Calculated properties

Crystal & Case & Theory & Remark & Electronic energy of the S = 3/2 state relative to the S = 1/2 state [eV] \\
\hline
gaseous FeCpEt(CO)2⁻ & doublet, anion of: dicarbonyl(cyclopentadienyl)(ethyl)iron & B2GP-PLYP-D3(BJ)//ωB97X-D3(BJ) & spin-contaminated & 0.91 \\